a-GaZnO (Ga:Zn = 2:1), H atom (of a hydroxyl; nearest O at 0.980 and 1.80 Å; its O has Ga at 1.87 Å (which has 5 O), Ga at 1.98 Å (5 O)) at interstitial H (charge +1; as a hydroxyl; nearest metals Ga at 2.4 Å, Zn at 2.5 Å, Ga at 2.6 Å, Ga at 3.0 Å and Ga at 3.1 Å) by HSE06 on r2SCAN geometries (remark: such values missed their lab check, which had only other elements; a learned potential made the glass) → quadrupole coupling C_Q of ²H 0.244 MHz, field-gradient asymmetry η 0.10
a-InZnO (In:Zn = 5:1), H atom (of a hydroxyl; nearest O at 0.988 and 1.88 Å; its O has In at 2.23 Å (which has 5 O), In at 2.23 Å (5 O), In at 2.27 Å (6 O)) at interstitial H (charge +1; as a hydroxyl; nearest metals In at 2.6 Å, In at 2.8 Å, In at 2.9 Å, In at 2.9 Å and In at 3.1 Å) by HSE06 on r2SCAN geometries (remark: such values missed their lab check, which had only other elements; a learned potential made the glass) → quadrupole coupling C_Q of ²H 0.228 MHz, field-gradient asymmetry η 0.02
amorphous In-Zn oxide (In:Zn = 1:3), H atom (neighbours Zn at 1.57 Å (which has 3 O), In at 2.09 Å (6 O); nearest O at 2.26 and 2.45 Å) at an O vacancy with one H 4.1 Å away (charge -1; as H on metal; the missing O was bonded to 1 In and 3 Zn; the metals nearest to the vacant site are In at 1.4 Å, Zn at 1.8 Å, Zn at 2.1 Å, Zn at 2.7 Å and Zn at 3.3 Å) by LAK on r2SCAN geometries (remark: such values missed their lab check, which had only other elements; a learned potential made the glass; it may ionize in a larger cell; metals trap two of the electrons, and in HSE06 such forms are almost never as stable as charge +1) → quadrupole coupling C_Q of ²H 0.067 MHz, field-gradient asymmetry η 0.32
a-InZnO (In:Zn = 1:5), H atom (of a hydroxyl; nearest O at 0.989 and 1.72 Å; its O has Zn at 2.04 Å (which has 4 O), Zn at 2.06 Å (4 O), In at 2.47 Å (6 O)) at interstitial H (charge +1; as a hydroxyl; nearest metals Zn at 2.4 Å, Zn at 2.4 Å, Zn at 2.5 Å, In at 2.7 Å and Zn at 2.7 Å) by LAK on r2SCAN geometries (remark: such values missed their lab check, which had only other elements; a learned potential made the glass) → quadrupole coupling C_Q of ²H 0.213 MHz, field-gradient asymmetry η 0.06
amorphous multicomponent oxide with In, Ga and Zn cations in a mole ratio of 1:3:2, H atom (of a hydroxyl; nearest O at 0.970 and 1.96 Å; its O has Zn at 2.05 Å (which has 4 O), Zn at 2.15 Å (4 O), In at 2.30 Å (5 O)) at interstitial H (charge -1; as a hydroxyl; nearest metals Zn at 2.6 Å, Zn at 2.7 Å, Ga at 2.7 Å, In at 2.8 Å and Ga at 2.9 Å) by HSE06 on r2SCAN geometries (remark: such values missed their lab check, which had only other elements; a learned potential made the glass; metals trap two of the electrons, and in HSE06 such forms are almost never as stable as charge +1) → quadrupole coupling C_Q of ²H 0.281 MHz, field-gradient asymmetry η 0.06
amorphous multicomponent oxide with In, Ga and Zn cations in a mole ratio of 1:3:6, H atom (neighbours Ga at 1.68 Å (which has 3 O), Ga at 1.69 Å (3 O); nearest O at 2.66 and 2.79 Å) at an O vacancy holding one H (charge +1; as H on metal; the missing O was bonded to 2 Ga and 1 Zn; nearest metals Ga at 1.8 Å, Ga at 1.8 Å, Zn at 2.6 Å, Zn at 3.2 Å and Ga at 3.4 Å) by HSE06 on r2SCAN geometries (remark: such values missed their lab check, which had only other elements; a learned potential made the glass) → quadrupole coupling C_Q of ²H 0.080 MHz, field-gradient asymmetry η 0.33
amorphous In-Ga-Zn oxide (In:Ga:Zn = 1:2:1), H atom (neighbours Zn at 1.76 Å (which has 3 O), In at 1.99 Å (5 O); nearest O at 2.75 and 2.79 Å) at an O vacancy holding two H (charge +2; as one H on metal and a hydroxyl; the missing O was bonded to 2 In, 1 Ga and 1 Zn; nearest metals Zn at 2.0 Å, In at 2.2 Å, In at 2.3 Å, Ga at 2.5 Å and In at 3.4 Å) by HSE06 on r2SCAN geometries (remark: such values missed their lab check, which had only other elements; a learned potential made the glass; the sign means little, as η is near 1) → quadrupole coupling C_Q of ²H 0.035 MHz, field-gradient asymmetry η 0.99
amorphous multicomponent oxide with In, Ga and Zn cations in a mole ratio of 5:1:6, H atom (of a hydroxyl; nearest O at 0.969 and 2.54 Å; its O has Zn at 1.99 Å (which has 5 O), Zn at 2.05 Å (4 O)) at interstitial H (charge -1; as a hydroxyl; nearest metals Zn at 2.3 Å, Zn at 2.4 Å, Zn at 2.5 Å, In at 2.5 Å and Zn at 2.8 Å) by LAK on r2SCAN geometries (remark: such values missed their lab check, which had only other elements; a learned potential made the glass; it may ionize in a larger cell; metals trap two of the electrons, and in HSE06 such forms are almost never as stable as charge +1) → quadrupole coupling C_Q of ²H 0.286 MHz, field-gradient asymmetry η 0.05
glassy In2O3, H atom (neighbours In at 1.75 Å (which has 4 O); nearest O at 2.56 and 2.69 Å) at an O vacancy with one H 2.8 Å away (charge -1; as H on metal; the missing O was bonded to 4 In; the metals nearest to the vacant site are In at 1.8 Å, In at 2.1 Å, In at 2.1 Å, In at 2.6 Å and In at 3.7 Å) by HSE06 on r2SCAN geometries (remark: such values missed their lab check, which had only other elements; a learned potential made the glass; it may ionize in a larger cell; metals trap two of the electrons, and in HSE06 such forms are almost never as stable as charge +1) → quadrupole coupling C_Q of ²H 0.055 MHz, field-gradient asymmetry η 0.10
amorphous Ga-Zn oxide (Ga:Zn = 5:1), H atom (neighbours Zn at 1.72 Å (which has 4 O), Ga at 1.79 Å (4 O); nearest O at 2.42 and 2.54 Å) at an O vacancy holding one H (charge -1; as H on metal; the missing O was bonded to 2 Ga and 1 Zn; nearest metals Ga at 1.6 Å, Ga at 1.6 Å, Zn at 2.3 Å, Ga at 2.9 Å and Ga at 3.1 Å) by LAK on r2SCAN geometries (remark: such values missed their lab check, which had only other elements; a learned potential made the glass; metals trap two of the electrons) → quadrupole coupling C_Q of ²H -0.039 MHz, field-gradient asymmetry η 0.43
a-GaZnO (Ga:Zn = 1:5), H atom (neighbours Zn at 1.62 Å (which has 3 O), Zn at 1.71 Å (3 O); nearest O at 2.53 and 2.73 Å) at interstitial H (charge -1; as H on metal; nearest metals Zn at 1.6 Å, Zn at 1.7 Å, Zn at 2.5 Å, Zn at 3.0 Å and Ga at 3.0 Å) by HSE06 on r2SCAN geometries (remark: such values missed their lab check, which had only other elements; a learned potential made the glass; usually not the lowest form at this charge; includes a lasting rearrangement of the glass) → quadrupole coupling C_Q of ²H 0.062 MHz, field-gradient asymmetry η 0.51
a-InGaO (In:Ga = 1:5), H atom (neighbours Ga at 1.52 Å (which has 3 O), In at 2.30 Å (6 O); nearest O at 2.19 and 2.60 Å) at interstitial H (charge -1; as H on metal; nearest metals Ga at 1.5 Å, In at 2.3 Å, Ga at 2.3 Å, Ga at 3.5 Å and Ga at 3.5 Å) by LAK on r2SCAN geometries (remark: such values missed their lab check, which had only other elements; a learned potential made the glass; usually not the lowest form at this charge; includes a lasting rearrangement of the glass) → quadrupole coupling C_Q of ²H 0.088 MHz, field-gradient asymmetry η 0.23
amorphous multicomponent oxide with In, Ga and Zn cations in a mole ratio of 2:1:2, H atom (neighbours In at 1.81 Å (which has 4 O), Zn at 1.90 Å (4 O); nearest O at 2.53 and 2.61 Å) at interstitial H (charge -1; as H on metal; nearest metals In at 1.8 Å, Zn at 1.9 Å, Ga at 2.7 Å, Zn at 2.8 Å and In at 3.6 Å) by LAK on r2SCAN geometries (remark: such values missed their lab check, which had only other elements; a learned potential made the glass; usually not the lowest form at this charge; includes a lasting rearrangement of the glass) → quadrupole coupling C_Q of ²H 0.051 MHz, field-gradient asymmetry η 0.29
amorphous In-Zn oxide (In:Zn = 2:1), H atom (of a hydroxyl; nearest O at 0.997 and 1.69 Å; its O has In at 2.08 Å (which has 5 O), In at 2.10 Å (5 O)) at interstitial H (charge +1; as a hydroxyl; nearest metals Zn at 2.5 Å, In at 2.6 Å, In at 2.7 Å, In at 3.1 Å and Zn at 3.1 Å) by HSE06 on r2SCAN geometries (remark: such values missed their lab check, which had only other elements; a learned potential made the glass; includes a lasting rearrangement of the glass) → quadrupole coupling C_Q of ²H 0.200 MHz, field-gradient asymmetry η 0.11
amorphous multicomponent oxide with In, Ga and Zn cations in a mole ratio of 1:1:2, H atom (neighbours Zn at 1.66 Å (which has 3 O), Zn at 1.78 Å (3 O); nearest O at 2.54 and 2.60 Å) at an O vacancy holding one H (charge -1; as H on metal; the missing O was bonded to 2 Ga and 1 Zn; nearest metals Ga at 1.5 Å, Ga at 1.7 Å, Zn at 2.1 Å, Zn at 3.2 Å and Zn at 3.4 Å) by LAK on r2SCAN geometries (remark: such values missed their lab check, which had only other elements; a learned potential made the glass; metals trap two of the electrons, and in HSE06 such forms are almost never as stable as charge +1; the sign means little, as η is near 1) → quadrupole coupling C_Q of ²H 0.038 MHz, field-gradient asymmetry η 0.91
amorphous multicomponent oxide with In, Ga and Zn cations in a mole ratio of 1:4:1, H atom (of a hydroxyl; nearest O at 0.988 and 1.81 Å; its O has Ga at 1.91 Å (which has 4 O), Ga at 1.98 Å (4 O)) at interstitial H (charge -1; as a hydroxyl; nearest metals Ga at 2.5 Å, Ga at 2.5 Å, Ga at 2.7 Å, Ga at 2.9 Å and Zn at 2.9 Å) by LAK on r2SCAN geometries (remark: such values missed their lab check, which had only other elements; a learned potential made the glass; metals trap two of the electrons, and in HSE06 such forms are almost never as stable as charge +1; includes a lasting rearrangement of the glass) → quadrupole coupling C_Q of ²H 0.220 MHz, field-gradient asymmetry η 0.12